TiO2:Ga,Sb (rutile, 1 Ga_Ti + 1 Sb_Ti in 16 f.u.), lowest arrangement found, stress-free, space group Fmm2, the ideal rutile cell's axes a ≤ b | PBEsol on r²SCAN+rVV10 geometries (remark: not checked against measurements) | average titanium Born charge along a: 6.06 e | average Born effective charge of Ti along the b axis: 6.06 e | mean titanium Born dynamical charge along c: 7.49 e | average antimony Born charge along a: 5.86 e | average Born effective charge of Sb along the b axis: 5.86 e | mean antimony Born dynamical charge along c: 5.47 e
perovskite cell of 8 BaTiO3 units with co-substitution of 4 Ba by La and 4 Ti by Ga, one quasi-random cell, stress-free, space group Cc, pseudocubic axes a ≤ b ≤ c | PBEsol on r²SCAN+rVV10 geometries (remark: not checked against measurements) | average titanium Born charge along a: 6.24 e | average Born effective charge of Ti along the b axis: 6.24 e | mean titanium Born dynamical charge along c: 6.16 e | average gallium Born charge along a: 3.76 e | average Born effective charge of Ga along the b axis: 3.76 e | mean gallium Born dynamical charge along c: 3.75 e
SrTiO3 (perovskite, 8 f.u. cell, 4 Ba in place of Sr), one quasi-random cell, (111) film at -2% biaxial strain, space group Cc, pseudocubic axes a ≤ b ≤ c | PBEsol on r²SCAN+rVV10 geometries (remark: not checked against measurements; for one orientation of the dopants) | average titanium Born charge along a: 7.02 e | average Born effective charge of Ti along the b axis: 7.02 e | mean titanium Born dynamical charge along c: 7.01 e | average oxygen Born charge along a: -3.23 e | average Born effective charge of O along the b axis: -3.23 e | mean oxygen Born dynamical charge along c: -3.23 e
perovskite BaTiO3 with 1 Zn for Ti and 2 La for Ba in 8 formula units, lowest arrangement found, stress-free, space group Cm, pseudocubic axes a ≤ b ≤ c | PBEsol on r²SCAN+rVV10 geometries (remark: not checked against measurements) | average titanium Born charge along a: 6.48 e | average Born effective charge of Ti along the b axis: 6.05 e | mean titanium Born dynamical charge along c: 6.05 e | average zinc Born charge along a: 2.85 e | average Born effective charge of Zn along the b axis: 2.90 e | mean zinc Born dynamical charge along c: 2.90 e
TiO2 with a rutile-type crystal structure, (101) film clamped to the lattice of SnO2, space group P1, the ideal rutile cell's axes | PBEsol on r²SCAN+rVV10 geometries (remark: not checked against measurements) | average titanium Born charge along a: 5.34 e | average Born effective charge of Ti along the b axis: 5.36 e | mean titanium Born dynamical charge along c: 7.38 e | average oxygen Born charge along a: -2.67 e | average Born effective charge of O along the b axis: -2.68 e | mean oxygen Born dynamical charge along c: -3.69 e